r²SCAN+U+rVV10 run on CuNpBr6 (space group C2) finished: Br 4p-band center vs. VBM (occupied states) = -1.91 eV